DFT results

hydroxylated m-ZrO2(-111) with 4.5 bridging OH/nm², reaction O-H* + MoO2Br2 → O-MoO2Br* + HBr, in-plane cell area 1.33 nm², pressure of the gas 10 Pa; transition-state theory on rev-vdW-DF2//r2SCAN+rVV10 (remark: this method missed its lab check on sticking probabilities; includes a rearrangement of the surface; the adsorbed molecule has a nearly broken bond; with estimated vibrations); log10 of the site-normalised net rate (s⁻¹) at 150 °C, parallel reactions not considered 4.2; log10 of the site-normalised net rate (s⁻¹) at 250 °C, parallel reactions not considered 4.1; log10 of the site-normalised net rate (s⁻¹) at 350 °C, parallel reactions not considered 4.1; log10 of the site-normalised net rate (s⁻¹) at 450 °C, parallel reactions not considered 4.1
amorphous Si3N4 with 4.3 NH2 and 4.3 NH per nm², reaction [C3H6Cl2Si]H* + RuO4 → [C3H6Cl2Si]ORuO2(OH)* at a full inhibitor layer of trichloro(propyl)silane (bound by Si(nPr)Cl3 + H* → SiC3H7Cl2* + HCl; 2.6 per nm²), less one molecule per cell,, 1.16 nm² cell, gas at 10 Pa; transition-state theory on r2SCAN+rVV10 (remark: not checked against measurements; from a constrained structure, not a true saddle; its edge-sharing tetrahedra may be unusually reactive; one patch of a glass that a learned potential made; the product can fall back, so it assumes a further step that takes 1 s; the slab has a lower form; with estimated vibrations); log10 of the site-normalised net rate (s⁻¹) at 150 °C, parallel reactions not considered -2.4; log10 of the site-normalised net rate (s⁻¹) at 250 °C, parallel reactions not considered -3.1; log10 of the site-normalised net rate (s⁻¹) at 350 °C, parallel reactions not considered -4.7